First-principles data

crystal  system  functional  remark  quadrupole coupling C_Q of ¹⁷O [MHz]
indium gallium oxide (amorphous, 1 In per 1 Ga)  O atom (bonded to 3 In and 1 Ga; to 2 In and 1 Ga without the defect; 3.78 Å from the defect) at interstitial H (charge -1; as a hydroxyl; nearest metals Ga at 2.4 Å, In at 2.5 Å, In at 2.6 Å, Ga at 2.6 Å and Ga at 2.8 Å)  HSE06 on r2SCAN geometries  such values missed their lab check; a learned potential made the glass; it may ionize in a larger cell; metals trap two of the electrons, and in HSE06 such forms are almost never as stable as charge +1; includes a lasting rearrangement of the glass  -3.50